| Crystal | System | Method | Remark | Result |
|---|---|---|---|---|
| neutral Sr atom interacting with a second neutral Sr atom in vacuum | lowest state found, head-on (180° c.m. scattering), c.m. energies | scalar-relativistic r2SCAN | not checked against measurements | distance of closest approach (at 1 eV) 2.957 Å; distance of closest approach (at 3 eV) 2.363 Å; distance of closest approach (at 10 eV) 1.910 Å; distance of closest approach (at 30 eV) 1.554 Å; distance of closest approach (at 100 eV) 1.199 Å; distance of closest approach (at 300 eV) 0.905 Å |
| aqueous conversion of [FeCl2(OH)(H2O)]⁻ (distorted tetrahedral, quintet) to [FeCl2(OH)(H2O)2]⁻ (trigonal bipyramidal, quintet) | mass-balanced with liquid-phase water | LC-ωPBE-D3(BJ)/SMD//B3LYP-D4 with no outer waters | not checked against measurements | standard Gibbs energy change at 25 °C 7.7 kJ/mol |
| free-standing θ-Al$_2$O$_3$(100) slab (C2/m) with 6 cation layers | indexed with a = 11.8 Å, b = 2.9 Å, c = 5.6 Å, (2×1) slab, each surface with 2 adsorbed HCl per 33 Å² | r2SCAN+rVV10 | not checked against measurements; some molecules are loosely bound and turn easily; sensitive to the arrangement of H; the k-mesh can miss a band edge | electron affinity (from the bulk band edge, mean of both faces) 3.45 eV |
| pristine TiN(100) against an amorphous HfO$_2$ surface carrying 6.7 OH groups per nm² | initial uptake of tetrakis(dimethylamido)hafnium after the inhibitor butanal (100 Pa; a full layer wherever it stays), under 10 Pa of precursor | transition-state theory on rev-vdW-DF2//r2SCAN+rVV10 (no better than guessing on published processes) | this method missed its lab check on sticking probabilities; first steps on ideal surfaces, not a film's selectivity; one patch of a glass that a learned potential made; this approach missed its lab check on selectivity; uptake on HfO2 is rough; uptake on TiN(100) may be too low | log10 of the uptake rate on TiN(100) over that on HfO2 (150 °C) -51.9; log10 of the uptake rate on TiN(100) over that on HfO2 (250 °C) -44.1; log10 of the uptake rate on TiN(100) over that on HfO2 (350 °C) -38.7 |